Calculated properties

fluorinated monoclinic HfO2(-111), with 18.3 F per nm², reaction HfCl* + F* + SiCl4(g) → HfCl2* + SiFCl3(g) at a top Hf atom (originally bonded to 6 F; already out on the surface, 6.3 Å from its lattice site), in a rebuilt form of the surface, 1.31 nm² cell by ωB97M-V//r²SCAN+rVV10 (remark: not checked against measurements; the surface has many rebuilt forms, and lower ones may exist; the surface is metastable, as it has a lower form) => ΔE_rxn for the ligand-uptake step -0.29 eV